Computed values

boron disulfide (space group No. 14) | HSE06+D3(BJ) | computed largest energy gap near the Fermi level 3.305 eV | computed energy gap between occupied and unoccupied states 3.305 eV
CoMnS₃ (space group No. 11), (010)-oriented surface, thickness t = 9.8 Å | PBEsol (remark: doubtful) | magnetic moment 0.23 μB per atom
MoPt₅ (space group No. 65), (010)-oriented surface, thickness t = 17.7 Å | r2SCAN | E_vac − EF 5.19 eV
NbCo2 (space group P63/mmc), (10-10) surface, 4.1 Å film | HSE06 | average DOS within approximately ±0.2 eV of the Fermi level 0.336 states/eV per atom | near-EF spin polarization 5.75 % | max. atomic spin moment ms 1.964 μB
zirconium trisulfide, 2D form | r2SCAN | CBM depth below vacuum 4.78 eV
TiNb14Al (space group P4/mmm), neutral Nb vacancy (site 3 of 5), 32-atom cell, from the pure elements | HSE06 (remark: doubtful: it includes the strain energy of another functional's geometry) | ΔEf 3.25 eV
ZnAl₂SnN₄ (space group No. 6), Bi substituting for Sn, substituted fraction x = 1/4 | PBEsol | energy of substitution 2.73 eV
Zr3Au3Cu2 (space group P-62m), Hf substituting for Zr, 1 in 9 | r2SCAN | unit cell dimension a 6.894 angstrom | c 3.487 angstrom | avg. dopant–NN distance (10 neighbors) 2.858 angstrom | relative variation of the volume per atom -0.314 %
ScNbSi (space group No. 139), (100)-oriented surface, thickness t = 5.7 Å | SevenNet-0 (machine-learned potential) | surface formation energy 1.85 J/m^2
In4Al4P7As (space group Pm), neutral In vacancy (site 3 of 4), 32-atom cell, from the pure elements | LDA (remark: doubtful: it includes the strain energy of another functional's geometry) | ΔEf 3.80 eV
Zr₄PtAg (space group No. 123), neutral Ag on the Zr site (14-fold site), 24-atom host supercell, chemical potentials taken from the elemental phases | r2SCAN | ΔEf 1.04 eV
Ni₂Fe₂Pd₃ (space group No. 8) | PBEsol | unit cell dimension a 4.568 angstrom | b-axis length 2.638 angstrom | c 14.84 angstrom | crystal density 10.24 g/cm^3 | ⟨dNN⟩ 2.542 angstrom | avg. distance from Pd to its 12 NNs 2.662 angstrom